First-principles data

| formula | functional | remark | bulk cleavage energy on the grain boundary planes [J m-2] |
|---|---|---|---|
| (77-1)/(-5-57) asymmetric tilt boundary with a Σ11 misorientation about [1-10] in face-centred cubic Ag | DFT (r2SCAN) | not checked against measurements | 2.06 |
| Σ5 (001) twist grain boundary in bcc Fe | DFT (r2SCAN) | not checked against measurements | 4.68 |
| (305) symmetric tilt grain boundary with tilt axis [010] in C11b WSi2 | DFT (r2SCAN) | not checked against measurements | 5.62 |
| Σ51 (551)[1-10] symmetric tilt grain boundary in bcc W | DFT (r2SCAN) | not checked against measurements | 7.45 |
| [1-10](332) symmetrical tilt boundary in β-tin | DFT (r2SCAN) | not checked against measurements | 1.09 |
| Σ41 (540)[001] symmetric tilt grain boundary in fcc Au | DFT (r2SCAN) | not checked against measurements | 2.22 |
| the Σ51 (117)[1-10] symmetric tilt grain boundary in diamond-cubic Ge | DFT (r2SCAN) | not checked against measurements | 2.77 |
| the (411) twin boundary in rutile TiO2 | DFT (r2SCAN) | not checked against measurements | 2.17 |
| Σ89 (994)[1-10] symmetric tilt grain boundary in bcc Ta | DFT (r2SCAN) | not checked against measurements | 5.71 |
| (995)/(-3 -3 13) asymmetric tilt boundary with a Σ11 misorientation about [1-10] in face-centred cubic Rh | DFT (r2SCAN) | not checked against measurements | 5.21 |
| twin boundary on (43-71) in WC-type TaN | DFT (r2SCAN) | not checked against measurements | 6.76 |
| the (32-51) twin boundary in WC-type WC | DFT (r2SCAN) | not checked against measurements | 8.55 |